Calculated properties

Ti4Mo3 [I4/mmm] / r²SCAN / V/N: 16 Å^3/atom
KAsS3 [Immm] / r²SCAN / calculated smallest direct gap: 1.522 eV